Computed values

Formula	System	Theory	Remark	Length of the breaking Si-H bond in the transition state [Å]	Magnitude of the TS imaginary frequency with the slab atoms held fixed [cm^-1]	net Bader charge of the adsorbate at the transition state [e]	ZPVE correction to the forward barrier height [eV]
surface reaction Si3H8_ad → SiH3SiH2SiH2_ad + H_ad on Si-terminated MoSi2(112) (tetragonal phase) in the presence of 8.1 coadsorbed Cl per nm²	simulation cell of 1.24 nm² in the surface plane	rev-vdW-DF2	the layer has a lower arrangement that the search missed; the surface itself rearranges; the layer rearranges into a higher form than its reference, and a lower one may exist; may include a further rebuilding of the surface	1.86	722	-0.05	-0.08
SiH3CH3(ads) → SiH2CH3(ads) + H(ads) on TaSi2(10-12) (Si termination, Si precoverage 11.8 nm⁻²)	simulation cell of 1.53 nm² in the surface plane	rev-vdW-DF2	-	1.75	366	-0.15	-0.09